DFT results

MnFrO6At (space group P312), neutral Fr interstitial (Fr_i), 27-atom cell; PBE0 (remark: not the ground state; doubtful); theoretical max. energy gap near EF 1.202 eV
Zn4Cd2S3Te3 (space group P3m1), neutral Te vacancy (V_Te) (site 3 of 3), 48-atom cell; DFT-LDA; theoretical highest occupied to lowest unoccupied eigenvalue gap 0.000 eV
(11-20) NiIr2Ru3 surface (space group P3m1), 6.7 Å film; GGA-PBEsol; theoretical energy gap 0.00 eV
(1 0 0) CuIr8 surface (space group I4/mmm), 16.2 Å film; r²SCAN; mean distance to the closest neighbouring atom 2.628 Å; film thickness measured between the outermost atomic centers 14.68 Å; shortest interatomic distance 2.566 Å
Sr2AlInBi4 (space group Pmma); DFT-LDA (remark: doubtful: it includes the strain energy of another functional's geometry); enthalpy of formation -0.41 eV per atom
GeSiO4 (space group P-421m), neutral antisite Si on the Ge sublattice (Si_Ge), 24-atom cell, from the pure elements; PBEsol+D3 (remark: doubtful: it includes the strain energy of another functional's geometry); E_f -2.88 eV
Mo3WC4 (space group Pmn21), neutral C vacancy (V_C) (next to 4 Mo and 2 W), 32-atom cell; r2SCAN+SOC; density of states within about 0.4 eV of the Fermi energy 0.258 states/eV per atom
FeLiCs2Cl6 (space group Fm-3m); r2SCAN+rVV10 (remark: not the ground state); theoretical energy gap 1.57 eV
VMoWSe6, 2D sheet; r²SCAN; IP 5.53 eV
H4AlInCl10 (space group P1); rev-vdW-DF2; electron effective mass 1.16 m_e
TaVB3 (space group Cmcm), (001) surface, 6.1 Å film; r²SCAN; WF 4.69 eV
(11-20) In4PSb3 surface (space group R3m), 6.7 Å film; r2SCAN+D3(BJ); theoretical energy gap 0.57 eV
(1 0 0) Ga2RuCa surface (space group Pnma), 11.0 Å film; r2SCAN+SOC; surface energy per unit area 1.35 J/m2
(1 0 1) Cu2Ag3 surface (space group P4/mmm), 11.1 Å film; mBEEF; density of states within about 0.2 eV of the Fermi energy 0.282 states/eV per atom
(0 1 0) Al5Rh6Mn surface (space group Cmmm), 18.9 Å film; HSE; theoretical energy gap 0.00 eV
KLiMnCl6 (space group P312), (11-20) surface, 6.2 Å film; r²SCAN; IP 7.51 eV